Calculated properties

* Rh9Ir2Pt intermetallic (space group P4/mmm, #123): r2SCAN spectral extent of optical hyperbolicity 0.00 eV, mean imaginary part of the interband dielectric function from 800 to 2500 nm 69
* Ti8CuAg3 intermetallic (space group P4/mmm, #123): r2SCAN spectral extent of optical hyperbolicity 0.00 eV, mean imaginary part of the interband dielectric function from 800 to 2500 nm 36